DFT-HSE06 predicts that the Hf$_{Y}$ defect in cubic Y$_{2}$O$_{3}$ in Ia-3 (charge 0, spin 1/2, on the Y site with 6 O at a mean 2.28 Å, about C1 symmetry, nucleus: Y with 6 O at 2.27 to 2.36 Å, 3.82 Å from the atom with the most spin) has a net spin on the atom (in its Voronoi cell) of 0.120 electrons, a net s spin on the atom (in its PAW sphere) of 0.007 electrons, a net p spin on the atom (in its PAW sphere) of 0.013 electrons, a net d spin on the atom (in its PAW sphere) of 0.063 electrons and a net f spin on the atom (in its PAW sphere) of 0.002 electrons.
PBEsol on HSE06 geometries gives Si on Ga's site next to a vacancy of Ga in zinc-blende GaP in F-43m (charge -1, spin 1/2, about C1 symmetry, nucleus: P with 4 Ga at 2.36 to 2.38 Å, 3.84 Å from the atom with the most spin, the higher in isotropic coupling's size of 2 such) a net spin on the atom (in its Voronoi cell) of 0.037 electrons.
PBEsol on HSE06 geometries predicts that Mg on Hf's site next to interstitial Cu in monoclinic HfO2 in P21/c (charge +2, spin 1/2, about C1 symmetry, nucleus: Hf with 7 O at 2.03 to 2.26 Å, 2.12 Å from the atom with the most spin) has a net spin on the atom (in its Voronoi cell) of -0.010 electrons.
DFT-HSE06 gives Sn on Ga's site next to a vacancy of As in zinc-blende GaAs in F-43m (charge +1, spin 1/2, about Cs symmetry, nucleus: Ga with 3 As at 2.48 to 2.50 Å, with the most spin) (remark: this charge is never the stable one) a net spin on the atom (in its Voronoi cell) of 0.380 electrons, a net s spin on the atom (in its PAW sphere) of 0.128 electrons, a net p spin on the atom (in its PAW sphere) of 0.164 electrons and a net d spin on the atom (in its PAW sphere) of -0.001 electrons.